silver interfacial diffusion at the coincidence-lattice interface of Cu(111) against Ti(0001), commensurate 4:3 supercell, rotated 30°, with Ti strained -0.6%/-0.6%
functional: r2SCAN meta-GGA
remark: this method missed its lab check; an idealized interface; may depend on the cell's width
energy of interstitial or interstitialcy Ag above the most favourable Ag configuration there: 1.84 eV